Calculated properties

| Crystal | Space group | System | Method | Remark | E_f [eV per atom] |
|---|---|---|---|---|---|
| ordered MgS0.625Se0.25Te0.125 | P3m1 | - | PBEsol | - | -1.26 |
| CdMnSn | P4/nmm | - | LDA | not the ground state; doubtful: it includes the strain energy of another functional's geometry | 0.32 |
| ordered Hf0.2Ti0.8Se2 | P-3m1 | - | PET-MAD-S 1.6 (machine-learned potential) | doubtful: it includes the strain energy of another functional's geometry | -1.34 |
| FeLa2OsSi4 | Amm2 | - | PBEsol | - | -0.72 |
| NiSnBiSb | Pm | - | HSE06 | doubtful: it includes the strain energy of another functional's geometry | 0.18 |
| Mg2Pb2Se5Sn | I4mm | - | TPSS | doubtful: it includes the strain energy of another functional's geometry | -0.81 |
| Ag3PrSb2 | P-3m1 | - | PBEsol | - | -0.38 |
| Ag2CaGe | Fm-3m | - | RPA@r²SCAN | - | -0.15 |
| Hf3NiO | Cmcm | - | r2SCAN | - | -1.36 |
| AgAsNi | F-43m | - | mBEEF | - | 0.04 |
| TaPt3 | Pm-3m | - | r2SCAN | - | -0.57 |
| AgHf5In4 | P4/mmm | - | PET-OMat-S (machine-learned potential) | - | -0.12 |
| AgIn3Sb2Te2 | P-4m2 | - | PBEsol | - | -0.14 |
| Al2N2NbV3 | P3m1 | - | rSCAN | doubtful: it includes the strain energy of another functional's geometry | -0.85 |
| Bi2ClHoO4 | P4/mmm | - | SCAN+rVV10 | - | -2.24 |
| HfS5TeZr2 | P1 | P1 ordering, 44% unlike pairs | LDA | doubtful: it includes the strain energy of another functional's geometry | -1.68 |